Q: What does harmonic transition-state theory on RPBE//rev-vdW-DF2 give for the surface reaction CH$_3$N(CH$_2$)CH$_2$* → CH$_2$NCH$_2$* + CH$_3$* on η2 CuAl(001) (Al/Cu termination, b < c < a setting) (remark: a stray imaginary mode, so a lower structure may lie near)?
A: The log₁₀ of the forward rate constant k$_f$ (s⁻¹) at 200 °C is -3.3, the log₁₀ of the forward rate constant k$_f$ (s⁻¹) at 300 °C is -0.2, the log₁₀ of the forward rate constant k$_f$ (s⁻¹) at 400 °C is 2.1 and the log10 of the reverse rate constant in s⁻¹ at 300 °C, per site at unit coverages is -6.6.